Computed values

Calculations on NaGa2(N3)N2 in Cmc2_1 with r²SCAN, on the structure from r²SCAN, of the electrons alone, at long wavelengths yield an index of refraction computed with r²SCAN of 1.946 and a birefringence Δn (r2SCAN) of 0.160.
Calculations on LiCaBr3Cl2 in Pnma with r²SCAN, on the structure from r²SCAN, of the electrons alone, at long wavelengths yield an index of refraction computed with r²SCAN of 2.115 and a birefringence Δn (r2SCAN) of 1.248.
With r²SCAN, on the structure from HSEsol, of the electrons alone, at long wavelengths, we obtain for In2AlAs3 in I-4m2 an index of refraction computed with r²SCAN of 3.218 and a birefringence Δn (r2SCAN) of 0.020.
Calculations on galena (PbS) with r²SCAN, on the structure from HSE06, of the electrons alone, at long wavelengths yield an index of refraction computed with r²SCAN of 3.752 and a birefringence Δn (r2SCAN) of 0.000. Experimentally, it has a refractive index of 4 (at 1000 nm).